DFT results

TASK run on Ag2Bi2F4SSe (Amm2) finished: calculated band gap = 3.20 eV
HSE06 run on ordered In0.25Al0.75Sb (P3m1), +2% equibiaxial strain in (11-20) finished: calculated band gap = 1.10 eV
HSE12 run on GeIn4S3 (I4/mmm), +2% strain applied along the [100] axis finished: calculated band gap = 0.00 eV
HISS run on AlV4W (P4/mmm) finished: calculated band gap = 0.00 eV
PBEsol run on Hg4Se3Te (P3m1), on the lattice of Cd4Se3Te finished: calculated band gap = 0.00 eV
r2SCAN+rVV10 run on CdS5Se3Zn7 (P3m1), keeping the MgZn7S5Se3 lattice finished: calculated band gap = 1.40 eV
LAK run on GaMnV (I4mm), -0.75% strain applied along the [001] axis finished: calculated band gap = 0.00 eV
HSE06 run on CuF5Rb2 (P4/mmm) (remark: not the ground state) finished: calculated band gap = 2.30 eV
HSE06 run on Ga2MgN4Sn (I-42m) finished: calculated band gap = 2.41 eV
r2SCAN+SOC run on LiZn3 (P63/mmc) finished: calculated band gap = 0.00 eV
HSE12s run on NiAs-type IrSn finished: calculated band gap = 0.00 eV
GLLB-SC run on MgNOSc (P4/mmm), at p = 5 GPa finished: calculated band gap = 2.49 eV
LDA (VWN) run on Ir2Ru (Immm) finished: calculated band gap = 0.00 eV
PBEsol run on AsGa2O8Ta (Cmmm), -1.2% equibiaxial strain in (010) finished: calculated band gap = 1.23 eV
HISS run on PbS2 (Pnnm) finished: calculated band gap = 1.34 eV
HSE06 run on As2CaO8Pt (C2/m), +2% equibiaxial strain in (001) finished: calculated band gap = 3.18 eV
LC-ωPBE run on BCu2GaS4 (I-4), +4.5% strain applied along the [100] axis finished: calculated band gap = 7.68 eV
r2SCAN run on AsGa2In2Sb3 (Pmm2), +1% equibiaxial strain in (100) finished: calculated band gap = 0.00 eV
evGW0@PBEsol run on Na3SbTe3 (R3m) finished: calculated band gap = 1.37 eV
WC run on InSScSe (R3m) finished: calculated band gap = 0.00 eV
HSEsol+SOC run on Hf2N6Ti3Zr (C2/m) finished: calculated band gap = 0.00 eV
TM run on BaSiZn (P63/mmc) finished: calculated band gap = 0.00 eV
TASK run on NiAs-type magnesium monoxide (P63/mmc) finished: calculated band gap = 7.20 eV [experiment: MgO (Fm-3m): band gap 7.83 eV]
MN15-L run on CsGaInO4Rb (I-4) finished: calculated band gap = 2.96 eV